a free-standing (111) film of 5 cation layers cut from polar orthorhombic (Pca21) HfO2, polar axis c, with 4 H2O taken up on each face and 1 × (H⁺ taken off on the positive face and H⁺ added on the negative face) per 45 Å² cell / LDA on r2SCAN+rVV10 geometries (remark: not checked against measurements; some molecules are loosely bound and turn easily; sensitive to the arrangement of H) / ΔE_vac (P+ surface minus P− surface) 0.93 eV